[r2SCAN+rVV10] W (110), bare, reaction Hf(NMe2)4 → C8H23HfN4* + H* (by C-H scission; Hf(NMe2)4 = tetrakis(dimethylamido)hafnium) at a full inhibitor layer of trimethoxy(propyl)silane (bound by Si(nPr)(OMe)3 → SiC5H13O2* + CH2O* + ½ H2; 2.0 per nm²), less one molecule per cell,, lateral cell area: 1.48 nm² (remark: the reference layer relaxed to a lower form): transition-state Bader charge of the reacting W atom = 0.20 e, transition-state Bader charge of the reacting C atom = 0.11 e, transition-state Bader charge of the reacting H atom = -0.18 e